Task: estimate the RPBE//rev-vdW-DF2 result for RhCl(CO)2* on Si-precovered Rh(211), 3.7 Si nm⁻² (1.07 nm² of surface per periodic cell) (remark: the same calculation in rev-vdW-DF2 missed its lab check on clean surfaces; a bond is so stretched that an adsorbate may be little more than its pieces; a ligand is bound by another atom than usual; an adsorbed state may be short-lived; it may split as it lands).
Answer: adsorbate binding energy (negative = attractive) -2.84 eV

Task: estimate the rev-vdW-DF2 result for CH3OH(ads) on PhEt/Mo(321) (PhEt coverage 1.2 nm⁻²) (1.67 nm² cell, PhEt: ethylbenzene) (remark: this method missed its lab check on clean surfaces).
Answer: adsorbate binding energy (negative = attractive) -0.92 eV

Task: estimate the rev-vdW-DF2 result for ZrCl4 adsorbed on bare Ru(10-10) (coverage 1.09 per nm², intact) (remark: the same calculation in r2SCAN+rVV10 missed its lab check).
Answer: electronic adsorption energy ΔE_ads, exothermic negative -4.19 eV